Simulation summary

amorphous In-Ga oxide (In:Ga = 3:1), In atom (bonded to 6 O at 2.07 to 2.49 Å), defect-free, quenched sample 2; HSE06 on r²SCAN geometries (remark: such values missed their lab check, which had only other elements; a learned potential made the glass); ¹¹⁵In quadrupole coupling C_Q (eQV_zz/h): -306 MHz
gas-phase reaction Mg(hfac)2 → Mg(hfac) + hfac, hfac: hexafluoroacetylacetonato; a collision-limit estimate on ωB97M-V//PBE0-D3(BJ) (remark: not checked against measurements); upper-bound log10 k(p→∞) at 200 °C, with k in s⁻¹: -39.6; upper-bound log10 k(p→∞) at 300 °C, with k in s⁻¹: -28.9; upper-bound log10 k(p→∞) at 400 °C, with k in s⁻¹: -21.3
Ca-substituted polar orthorhombic HfO2 with Ca on 3.12% of cation sites and 1.56% of the O sites vacant to compensate it, +2% biaxially strained (001) film, disorder represented by a single Hf31CaO63 SQS, concerted polarization flip, polar and spacer layers exchanging roles; r²SCAN+rVV10; mean displacement of the anion sublattice relative to the cation sublattice: 0.504 angstrom; effective charge per anion over the polarisation reversal path: -1.87 e
GaEt3 adsorbed on bare Ti(0001), coverage 0.84 per nm², reacted: split into GaC2H5 (on Ti), 2 × C2H2 (on Ti) and 6 × H (on Ti), 2 Ga-C and 6 C-H bonds opened; rev-vdW-DF2 (remark: the same calculation in r2SCAN+rVV10 missed its lab check; the program warned about an electronic state; other products may be lower); E_ads for reactive adsorption from the gas phase (negative if exothermic): -9.90 eV